Calculated properties

With r²SCAN+rVV10, we obtain for the cubic TaC (100)/cubic ZrIr$_3$ (100) interface a W$_{sep}$ of 3.82 J/m², a closest atomic contact across the interface of 2.21 Å and a junction contact potential of -1.63 eV.
With r²SCAN+rVV10, we obtain for the monoclinic Nb$_2$Se (001)/tetragonal MgGeAs$_2$ (110) interface (remark: this method failed a lab check: work of separation) a W$_{sep}$ of 1.05 J/m².
With r²SCAN+rVV10 with HSE06 band edges, we obtain for the cubic LaAlO$_3$ (110)/rhombohedral RbIO$_3$ (11-20) heterojunction a band offset VBM(LaAlO$_3$) − VBM(RbIO$_3$) of 0.664 eV and a band offset CBM(LaAlO$_3$) − CBM(RbIO$_3$) of 1.95 eV.
With r²SCAN+rVV10, we obtain for the cubic V (100)/orthorhombic InBr (010) interface, lattice match 2 a closest atomic contact across the interface of 2.57 Å and an interface dipole potential step ΔV of 0.452 eV.
With r²SCAN+rVV10, we obtain for the cubic FeNi$_3$ (110)/tetragonal ZrO$_2$ (100) interface, lattice match 2 a closest atomic contact across the interface of 1.91 Å and an interface dipole potential step ΔV of 0.934 eV.
With r²SCAN+rVV10, we obtain for P63/mmc Mg(0001) on Fm-3m CoSi2(110), fit 3 a W$_{sep}$ of 2.21 J/m², a closest atomic contact across the interface of 2.50 Å and a junction contact potential of -1.17 eV.
Calculations on the In$_x$Al$_{1-x}$Sb (x = 0.625)/In$_x$Al$_{1-x}$Sb (x = 0.75) heterojunction on InSb(001) with HSE06 + spin-orbit coupling yield a band offset CBM(In$_{0.75}$Al$_{0.25}$Sb) − CBM(In$_{0.625}$Al$_{0.375}$Sb) of -0.125 eV, a band offset VBM(In$_{0.625}$Al$_{0.375}$Sb) − VBM(In$_{0.75}$Al$_{0.25}$Sb) of -0.0168 eV, a calculated E$_g$(In$_{0.625}$Al$_{0.375}$Sb) of 0.528 eV and a calculated E$_g$(In$_{0.75}$Al$_{0.25}$Sb) of 0.387 eV.
Calculations on Ni8GeSi7 (P-1) with r2SCAN yield a magnetic moment per atom of 0.0 μ_B/atom.
With r²SCAN+rVV10, we obtain for Sn (100) on top of rutile-structured SnO$_2$ (110) an equilibrium interface separation d$_{eq}$ of 2.03 Å.
Calculations on the cubic SrS (100)/cubic Ca$_3$PN (100) interface with r²SCAN+rVV10 yield a W$_{sep}$ of 0.816 J/m², a closest atomic contact across the interface of 2.50 Å and an interface dipole potential step ΔV of 0.0614 eV.
With r²SCAN+rVV10, we obtain for Pnnm CuSe2(010) on P63/mmc Co(0001) a W$_{sep}$ of 2.17 J/m², a closest atomic contact across the interface of 2.34 Å and a junction contact potential of 0.203 eV.
Calculations on the TaN (11-20) (P-6m2)/cubic Cu (111) interface with r²SCAN+rVV10 yield a W$_{sep}$ of 3.14 J/m², a closest atomic contact across the interface of 2.03 Å and a junction contact potential of -0.401 eV.